DFT results

According to r²SCAN+SOC, CsCl-type RuSi in No. 221 (remark: not checked against measurements) has a squared free-carrier (Drude) plasma energy of 31.0 eV².
According to DFT-r2SCAN, Heusler LiAg2In (remark: not checked against measurements) has a squared free-carrier (Drude) plasma energy of 69.2 eV².
According to DFT-PBEsol, beta-MgPd3 in No. 221 (remark: not checked against measurements) has a squared free-carrier (Drude) plasma energy of 35.9 eV².
At the RPBE level, Au3Cd in No. 221 (remark: not checked against measurements) shows a squared free-carrier (Drude) plasma energy of 69.6 eV².
According to r²SCAN+SOC, LiPt7 in No. 225 (remark: not checked against measurements) has a squared free-carrier (Drude) plasma energy of 35.8 eV².
According to DFT-PBEsol, L12 ScRh3 (remark: not checked against measurements) has a squared free-carrier (Drude) plasma energy of 35.6 eV².
According to RPBE, YAu2Si2 in No. 139 (remark: not checked against measurements) has an aa component of the squared intraband plasma frequency, (ħω_p,aa)² of 23.9 eV² and a ħ²ω_p² (Drude, E ∥ c) of 25.0 eV².
At the r²SCAN+SOC level, Mo2CoB2 in No. 71 (remark: not checked against measurements) shows an aa component of the squared intraband plasma frequency, (ħω_p,aa)² of 16.7 eV², a squared Drude plasma frequency (ħω_p)² along b of 22.4 eV² and a ħ²ω_p² (Drude, E ∥ c) of 13.4 eV².
According to RPBE, MgCuSn in F-43m (remark: not checked against measurements) has a squared free-carrier (Drude) plasma energy of 45.2 eV².
At the RPBE level, IrO2 in P42/mnm (remark: not checked against measurements) shows an aa component of the squared intraband plasma frequency, (ħω_p,aa)² of 16.0 eV² and a ħ²ω_p² (Drude, E ∥ c) of 9.19 eV².
At the r²SCAN+SOC level, Au2Be in No. 139 (remark: not checked against measurements) shows an aa component of the squared intraband plasma frequency, (ħω_p,aa)² of 67.8 eV² and a ħ²ω_p² (Drude, E ∥ c) of 68.8 eV².
At the RPBE level, L12 MgAg3 in No. 221 (remark: not checked against measurements) shows a squared free-carrier (Drude) plasma energy of 73.1 eV².